Calculated properties

When InGa3S4 [R3m] (at 8 GPa) is calculated with r2SCAN+D3(BJ), the hole effective mass mh* harmonically averaged over directions is 0.376 mₑ.
When Cs4CdBi2Cl12 [R-3m] is calculated with DFT (PBEsol), the hole effective mass mh* harmonically averaged over directions is 1.183 mₑ.
When GaAl5SbAs5 [Pmm2] (+4.5% shear strain between [100] and [010]) is calculated with r2SCAN+rVV10, the hole effective mass mh* harmonically averaged over directions is 0.260 mₑ.
We ran DFT (PBEsol) on Ba₃La₄O₉ [R3, #146] (remark: doubtful) and found that its hole effective mass mh* harmonically averaged over directions is 2.199 mₑ.
We ran r2SCAN+D4 on C₈H₇BrO₂ [P-1, #2] (at 2 GPa) (remark: doubtful) and found that its hole effective mass mh* harmonically averaged over directions is 2.400 mₑ.
We ran GLLB-SC on ZrSnSe₂S₂ [P-4, #81] and found that its hole effective mass mh* harmonically averaged over directions is 1.580 mₑ.
We ran DFT-LDA on GaNBr [C2/m] (remark: doubtful) and found that its hole effective mass mh* harmonically averaged over directions is 1.822 mₑ.
We ran r2SCAN+D3(BJ) on SeOCl₂ [Pca2₁, #29] and found that its hole effective mass mh* harmonically averaged over directions is 2.005 mₑ.
When carbon dioxide [P4₂/mnm, #136] is calculated with DFT-LDA (remark: doubtful), the hole effective mass mh* harmonically averaged over directions is 2.719 mₑ.
We ran TASK on ordered In₀.₁Ga₀.₁Al₀.₈As₀.₄P₀.₆ [Pm, #6] (-1.5% biaxial strain in the (001) plane) and found that its hole effective mass mh* harmonically averaged over directions is 0.372 mₑ.
We ran r2SCAN+D3(BJ) on C₁₄H₄Br₁₀ [P-1, #2] (at 2 GPa) and found that its hole effective mass mh* harmonically averaged over directions is 1.993 mₑ.
We ran rVV10 on C₂₂H₁₂S₂ [P2₁, #4] (+4.5% shear strain between [010] and [100]) (remark: doubtful: the cells may differ in a second way, such as a distortion that only some of them made, so their differences needn't come from the stated change) and found that its hole effective mass mh* harmonically averaged over directions is 1.563 mₑ and its E_strained − E_unstrained is 0.796 meV atom⁻¹.
When Cs3BiAs6Se12 [P-3] is calculated with DFT (r2SCAN), the hole effective mass mh* harmonically averaged over directions is 1.698 mₑ.
When C₃H₇PO₂ [P-1, #2] is calculated with rVV10, the hole effective mass mh* harmonically averaged over directions is 2.391 mₑ.
We ran hybrid DFT (HSE06) on Ga₂Al₄P₃Sb₃ [P-4m2, #115] (-3.6% biaxial strain in the (001) plane) (remark: doubtful) and found that its hole effective mass mh* harmonically averaged over directions is 0.221 mₑ.
We ran DFT (r2SCAN) on Mg6SnO8 [Fm-3m] (-1.5% biaxial strain in the (001) plane) (remark: doubtful) and found that its hole effective mass mh* harmonically averaged over directions is 1.473 mₑ.
When hafnia [Pmn2₁, #31] (+3.38% shear strain between [100] and [010]) is calculated with TASK (remark: doubtful), the hole effective mass mh* harmonically averaged over directions is 3.017 mₑ.
We ran DFT-LDA on ordered W₀.₂₅Mo₀.₇₅Se₂ [P-6m2, #187] (-2% biaxial strain in the (0001) plane) (remark: doubtful) and found that its hole effective mass mh* harmonically averaged over directions is 0.627 mₑ.
We ran DFT (PBEsol) on In₂SnGeO₇ [Cm, #8] and found that its hole effective mass mh* harmonically averaged over directions is 2.080 mₑ.
We ran DFT (PBEsol) on zinc-blende ZnTe (+2.4% shear strain between [110] and [001]) and found that its hole effective mass mh* harmonically averaged over directions is 0.195 mₑ, its E_strained − E_unstrained is 1.613 meV atom⁻¹ and its τ is 0.775 GPa. As measured, unstrained ZnTe (zinc blende, F-43m) has a hole mass of 0.6 m_e (single value).
When C₆H₉BrN₂S₂ [C2/c, #15] is calculated with rVV10 (remark: doubtful), the hole effective mass mh* harmonically averaged over directions is 8.523 mₑ.
When GeAsSe [Pnna, #52] is calculated with rev-vdW-DF2 (remark: doubtful), the hole effective mass mh* harmonically averaged over directions is 0.786 mₑ.
When LiLa2TaO6 [P21/c] (at 6 GPa) is calculated with DFT (r2SCAN) (remark: doubtful), the hole effective mass mh* harmonically averaged over directions is 1.440 mₑ.
We ran DFT (r2SCAN) on Mg4HgPbSe4Te2 [Cm] (-3% biaxial strain in the (010) plane) and found that its hole effective mass mh* harmonically averaged over directions is 1.224 mₑ, its E_strained − E_unstrained is 6.785 meV atom⁻¹ and its ⟨σ∥⟩ (tension positive) is -1.092 GPa.